First-principles data

* LaAlSn (P-6m2): HSE06 density of states within about 0.2 eV of the Fermi energy 0.127 states/eV per atom
* MgLuZn (P-62m), lattice parameters set to MgLaZn values: PBEsol density of states within about 0.2 eV of the Fermi energy 0.811 states/eV per atom
* CsCl-type PdAl: MS1 density of states within about 0.2 eV of the Fermi energy 0.307 states/eV per atom, Fermi velocity averaged over the Fermi surface 10.16 10⁵ m/s
* PdTe (palladium monotelluride) (R3m): r2SCAN+SOC density of states within about 0.2 eV of the Fermi energy 0.434 states/eV per atom
* Mg₂Cu₃P (R-3m), lattice parameters set to Mg₂Cu₃As values: LDA (VWN) density of states within about 0.2 eV of the Fermi energy 0.278 states/eV per atom
* Si₂Te (Cmcm), at p = 2 GPa: v2-sregTM density of states within about 0.2 eV of the Fermi energy 0.138 states/eV per atom
* MgZr₂Al (I4/mmm): PBEsol density of states within about 0.2 eV of the Fermi energy 0.916 states/eV per atom, Fermi velocity averaged over the Fermi surface 3.757 10⁵ m/s, VRH shear modulus G 38.53 GPa, Hill-averaged Young's modulus 101.0 GPa, elastic stiffness constant C11 134.9 GPa, elastic stiffness constant C12 63.36 GPa
* Sc₂N (I4₁/amd): HSE12s density of states within about 0.2 eV of the Fermi energy 0.810 states/eV per atom
* Pd₃Au (Cmmm): TM density of states within about 0.2 eV of the Fermi energy 1.423 states/eV per atom
* antiperovskite tetramanganese nitride (Pm-3m), uniaxial strain ∥ [001]: +1%: r²SCAN density of states within about 0.2 eV of the Fermi energy 0.844 states/eV per atom, spin polarisation near the Fermi level -63.91 %, largest on-site spin moment 3.969 Bohr magnetons, elastic strain energy 0.406 meV atom⁻¹, applied uniaxial stress (σ > 0 for tension) 1.034 GPa [expt.: unstrained Mn4N (Pm-3m): ordered moment 3.7 μB (for Mn, 300 K, corner Mn site, neutron diffraction)]
* W₃Ir (Pm-3n): BEEF-vdW density of states within about 0.2 eV of the Fermi energy 1.003 states/eV per atom, VRH shear modulus G 134.0 GPa, Hill-averaged Young's modulus 351.3 GPa, elastic stiffness constant C11 604.7 GPa, elastic stiffness constant C12 161.8 GPa, elastic stiffness constant C44 94.59 GPa
* La₂Rh₄NiPdB₂ (I4/mmm), uniaxial strain ∥ [001]: +1.5%: r²SCAN density of states within about 0.2 eV of the Fermi energy 0.184 states/eV per atom, elastic strain energy 2.241 meV atom⁻¹, applied uniaxial stress (σ > 0 for tension) 3.063 GPa
* TaAsP (P4/nmm): HSE03 density of states within about 0.2 eV of the Fermi energy 0.324 states/eV per atom
* Ta₂Hf₃VC₃ (P3m1): r²SCAN density of states within about 0.2 eV of the Fermi energy 0.689 states/eV per atom
* ScWO4 (Cmmm): r²SCAN density of states within about 0.2 eV of the Fermi energy 0.273 states/eV per atom, VRH shear modulus G 93.70 GPa, Hill-averaged Young's modulus 246.3 GPa, Voigt-Reuss-Hill Poisson ratio ν_VRH 0.314, polycrystalline longitudinal elastic wave velocity v_l 7.030 km s⁻¹, isotropic aggregate V_S 3.659 km s⁻¹
* CuSi (Immm): PBEsol density of states within about 0.2 eV of the Fermi energy 0.258 states/eV per atom, Fermi velocity averaged over the Fermi surface 8.453 10⁵ m/s
* cubic titanium carbide: TM density of states within about 0.2 eV of the Fermi energy 0.143 states/eV per atom, directionally averaged bare plasma frequency 3.720 eV, (ρλ)_avg over directions 22.84 10⁻¹⁶ Ω m²
* Hf₂ZrPb₃ (Cmmm): LDA density of states within about 0.2 eV of the Fermi energy 0.452 states/eV per atom
* InAuO₂ (P6₃/mmc): LDA density of states within about 0.2 eV of the Fermi energy 0.170 states/eV per atom
* Ta₄Nb₂C₃ (P3m1): LDA density of states within about 0.2 eV of the Fermi energy 0.273 states/eV per atom
* Sc4Co (I4/m), -0.5% biaxial strain in the (100) plane: PBEsol density of states within about 0.2 eV of the Fermi energy 1.210 states/eV per atom, elastic strain energy 0.236 meV atom⁻¹, mean biaxial stress (tension positive) -0.380 GPa
* CoPdAgIn (Pmmm): AM05+SOC density of states within about 0.2 eV of the Fermi energy 1.073 states/eV per atom, largest on-site spin moment 1.378 Bohr magnetons, maximum absolute local orbital moment 0.144 Bohr magnetons
* W₂NiSi (P4/mmm): rev-vdW-DF2 density of states within about 0.2 eV of the Fermi energy 0.628 states/eV per atom, Fermi velocity averaged over the Fermi surface 4.485 10⁵ m/s
* orthorhombic tungsten diphosphide, shear strain of +6.75% between the [010] and [100] directions: AM05 density of states within about 0.2 eV of the Fermi energy 0.179 states/eV per atom